CH3CH(CH3)NH2 adsorbed on the Si-terminated CoSi2(111) surface by detailed balance with unit sticking on optB88-vdW//rev-vdW-DF2 (remark: the same calculation in rev-vdW-DF2 missed its lab check on binding energies) => desorption rate constant at 200 °C, log10(k/s⁻¹) 4.5, desorption rate constant at 300 °C, log10(k/s⁻¹) 6.6, desorption rate constant at 400 °C, log10(k/s⁻¹) 8.0
bare (100) face of Si with tilted dimers in p(2×2) periodicity, one impact of a neutral 50 eV Ar atom, incident along the normal, aimed at a point 0.1 Å from the highest Si atom, on a line that passes 0.10 Å from Si at the top and 1.82 Å from Si 1.4 Å below the top, slab at 0 K, depths below the host's highest atom, negative above it by r²SCAN molecular dynamics (remark: one trajectory, not a mean) => slab kinetic energy at 379.3 fs 5.08 eV
amorphous InGaZnO4 generated with a cooling rate of 3 K/ps, O atom (neighbours Ga at 1.81 Å (which has 4 O), Ga at 1.89 Å (6 O), In at 2.22 Å (6 O); 2.7 Å from the defect) at interstitial H (charge -1; as H on metal; nearest metals Zn at 1.6 Å, Ga at 2.0 Å, Zn at 2.2 Å, Zn at 2.8 Å and Ga at 2.9 Å) by r²SCAN (remark: not checked against measurements; a learned potential made the glass; usually not the lowest form at this charge; without the cell's charged background, about 0.2 eV higher per unit of positive charge; with the core hole its sign may differ) => initial-state chemical shift of the O 1s binding energy from its mean in the defect-free film -0.39 eV, initial-state ΔBE(O 1s) vs. the same atom without the defect -0.31 eV
C on S's site beside C on S's site in the same plane in free-standing monolayer 2H-MoS2 by r²SCAN+rVV10 (remark: such values missed their lab check) => (1-/2-) double acceptor level above the valence band 2.34 eV, (1-/2-) double acceptor level below the conduction band -0.58 eV, position of the -1/-2 defect transition level relative to E_vac -3.82 eV
gas-phase dissociative electron attachment e⁻ + SiBr(OMe)3 → Si(OMe)3⁻ + Br by r²SCAN-D4//ωB97X-D3(BJ) (remark: not checked against measurements) => thermochemical reaction threshold ΔE(0 K) 3.10 eV
H–Ge(100)(2×1) with one Ge–H bond per dimer atom, cell's unreacted Ge-H bonds (5, held in place) around the step Ge-H* + MoO2Cl2 → Ge-MoO2Cl* + HCl, 1.3 nm² cell by PBEsol Born charges (remark: not checked against measurements; rough, from few k-points) => summed IR stretch intensity (before the step, E ⊥ surface) 127 km/mol
polar orthorhombic HfO2 whose cation sites are 3.12% Al and 3.12% Gd, with 1.56% of the O sites vacant to compensate, stress-free, one quasi-random Hf30AlGdO63 cell by HSE (remark: not checked against measurements) => mean high-frequency relative permittivity 4.33
amorphous Al2O3 with 7.2 OH/nm², reaction [C2H3O2]* + Ru(tmm)(CO)3 → [C2H3O2]Ru(tmm)(CO)2* + CO (Ru(tmm)(CO)3 = tricarbonyl(trimethylenemethane)ruthenium) at a full inhibitor layer of acetic acid (bound by AcOH + OH* → C2H3O2* + H2O; 5.4 per nm²), less one molecule per cell,, 1.11 nm² cell by rev-vdW-DF2//r²SCAN+rVV10 (remark: not checked against measurements; an unconfirmed saddle; one patch of a glass that a learned potential made; the reference layer relaxed to a lower form; the slab has a lower form) => apparent barrier (transition state vs. separated reactants) 1.41 eV, barrier height measured from the adsorbed state 1.90 eV
baddeleyite-type HfO2, C_O-Ti_Hf, charge +2, at a 3-fold site of O, C1 symmetry, atom: the defect's C, with 2 O, 1 Ti and 2 Hf as neighbours by r²SCAN => Einstein frequency along the stiffest axis (all other atoms fixed) 812 1/cm, Einstein wavenumber along the intermediate principal axis (all other atoms fixed) 693 1/cm, lowest vibrational wavenumber from the single-atom partial Hessian (all other atoms frozen) 505 1/cm
an isolated pair of neutral Al and Pd atoms, lowest electronic state found, classical scattering by the repulsive part of the potential, by centre-of-mass energy by scalar-relativistic ωB97M-V (remark: not checked against measurements) => transport cross section at 100 eV 3.60 Å², transport cross section at 300 eV 2.21 Å², transport cross section at 1000 eV 1.10 Å², transport cross section at 3000 eV 0.529 Å²
gas-phase dissociative electron attachment e⁻ + Si(NMe2)3(OMe) → Si(NMe2)3 + OCH3⁻ by r²SCAN-D4//ωB97X-D3(BJ) (remark: not checked against measurements) => thermochemical reaction threshold ΔE(0 K) 3.41 eV
As substitution for Si at the (112)[1-10] symmetric tilt GB in C11b-type WSi2, one solute atom per 0.82 nm² by GGA-PBEsol (remark: not checked against measurements; the solute relaxes over 1 Å off that site) => energy of the solute at its most stable segregation site minus that on a substitutional site in bulk WSi2 -0.75 eV
gas-phase reaction TaCl5(NMe3) → TaCl5 + NMe3 by a collision-limit estimate on CCSD(T)//PBE0-D3(BJ) (remark: not checked against measurements) => log₁₀ of the upper-bound high-pressure-limit rate coefficient in s⁻¹ at 200 °C 6.4, log₁₀ of the upper-bound high-pressure-limit rate coefficient in s⁻¹ at 300 °C 8.5, log₁₀ of the upper-bound high-pressure-limit rate coefficient in s⁻¹ at 400 °C 9.9
added Na atom in a-LaAlO3, charge +1, Fermi level at mid-gap, mean over cells' lowest sites by r²SCAN+rVV10 on r²SCAN geometries (remark: not checked against measurements; a learned potential made the glass) => solution energy referenced to bulk Na -1.19 eV, incorporation energy relative to an isolated Na atom -2.33 eV
ruthenium (0001) surface, bare before adsorption, with 15.9 × 10¹⁴ Cl atoms/cm² adsorbed, 0.76 nm² cell by r²SCAN+rVV10 (remark: a rebuilt layer, which a real surface needn't reach; this method missed its lab check on level shifts) => WF 6.67 eV, modification-induced work function change, ΔΦ 1.60 eV
gaseous [Ga(NEt2)3]2 by PBE0-D3(BJ) => electric dipole moment 0.36 D, HOMO level -5.41 eV, calculated HOMO-LUMO separation 5.15 eV, zero-point energy (ZPE) 2203.8 kJ mol⁻¹, S° at T = 298 K 1048 J/(mol K), ω of the strongest IR band (harmonic) 3119 1/cm
substitutional Ga at a site 1.9 Å below the Pd(100) surface by rev-vdW-DF2 (remark: this method missed its lab check on pure metals) => substitutional impurity formation energy (μ_Ga set by gaseous GaH3 minus 3/2 H2, μ_Pd by bulk solid Pd) -3.65 eV, E_seg (vs. equivalent site 3.9 Å deep, negative when this site is preferred) -0.06 eV
bare TiN(100) surface, Zr atom (bonded to 4 N, and to N of the surface) of intact adsorbed Zr(NMe2)4, coverage 0.86 per nm² by RPBE ΔSCF on r²SCAN+rVV10 geometries (remark: its lab check passed, but had no case like this; its calibration, in a metal, may not carry over; less sure for a transition metal in a compound) => Zr 3d5/2 core-level binding energy relative to EF (calibrated against one experimental peak) 180.32 eV
ligand-loss step Al(CH3CH(CH2)CH3)F_ads → AlF_ads + CH3CH(CH2)CH3_ads on the Al/Ir-terminated IrAl(110) slab by harmonic transition-state theory on r²SCAN+rVV10//rev-vdW-DF2 (remark: the same calculation in rev-vdW-DF2 missed its lab check on barriers) => base-10 logarithm of the forward reaction rate constant in s⁻¹ at 200 °C 7.1, base-10 logarithm of the forward reaction rate constant in s⁻¹ at 300 °C 8.0, base-10 logarithm of the forward reaction rate constant in s⁻¹ at 400 °C 8.6, log10 of the backward rate constant in site⁻¹ s⁻¹ at 300 °C and unit coverages 6.5
wurtzite AlN with Sc on 41.7% of the cation sites, (0001) film at 0% biaxial strain, one quasi-random Al28Sc20N48 cell, uniform polarization reversal through the layered hexagonal structure by GGA-PBEsol (remark: the same calculation in r2SCAN+rVV10 missed its lab check; real films switch at far lower fields) => intrinsic coercive field from the maximum slope of the switching path, forward 13.6 MV/cm, theoretical intrinsic coercivity from the steepest slope of the polarization-reversal path, backward 13.8 MV/cm
amorphous In-Ga mixed oxide with a molar In-to-Ga ratio of 3:1, O atom (bonded to 4 In; 3.90 Å from the defect) at interstitial H (charge -1; as a hydroxyl; nearest metals In at 2.6 Å, In at 2.6 Å, In at 2.7 Å, Ga at 2.8 Å and Ga at 2.9 Å) by LAK on r²SCAN geometries (remark: such values missed their lab check; a learned potential made the glass; it may ionize in a larger cell; metals trap two of the electrons, and in HSE06 such forms are almost never as stable as charge +1) => electric quadrupole coupling constant C_Q of the O-17 nucleus -2.81 MHz
F-covered Re(0001) (8.6 F atoms per nm² on the terrace), etch step *ReO3 + *F → ReO3F(g) (the Re is an adatom, and takes F from the terrace), 1.05 nm² cell by rev-vdW-DF2//r²SCAN+rVV10 (remark: not checked against measurements; other bonds change too) => E_rxn to the isolated products 2.39 eV, ΔE_rxn before desorption of the products -0.25 eV, energy change on desorption of the gaseous product 2.64 eV, ΔE_des of the volatile product from its most stable adsorbed configuration located 2.23 eV
gaseous TaCl2I⁻, quartet, anion of: dichloroiodotantalum by ωB97X-D3(BJ) => ω_harm (mode 1 of 6, numbered by increasing wavenumber) 30 1/cm, ω_harm (mode 2 of 6, numbered by increasing wavenumber) 50 1/cm, ω_harm (mode 3 of 6, numbered by increasing wavenumber) 70 1/cm, ω_harm (mode 4 of 6, numbered by increasing wavenumber) 183 1/cm, ω_harm (mode 5 of 6, numbered by increasing wavenumber) 328 1/cm, ω_harm (mode 6 of 6, numbered by increasing wavenumber) 334 1/cm
aqueous cleavage of the Zn-O bond of Zn(OH)(H2O)2-OZn(OH)(H2O)2 (a cluster model of an oxide of In, Ga, Zn or Sn, such as IGZO or ITO) by Cl⁻, 3 further explicit waters, etchant at 1 mol/L, a path on which the metal first binds the new group by ωB97M-V/SMD//B3LYP-D4 (remark: this method missed its lab check; the metal has fewer neighbors than in many solids, so may react far more easily than its film; the metal may hold too few waters; ωB97M-V's barriers on metals are below measured ones; forms with a further bridge, which can be much lower, were left out) => maximum Gibbs energy rise from the reactants or any minimum to a later transition state at 25 °C 36.6 kJ mol⁻¹, log10 of the Eyring rate constant per bond (s⁻¹) at 25 °C and 1 M etchant 6.4